Computed values

α-Ti, -2.4% (0001) biaxial strain by SevenNet-l3i5 (machine-learned potential) (remark: without LO-TO splitting) → highest-frequency Γ mode without LO–TO splitting 99 1/cm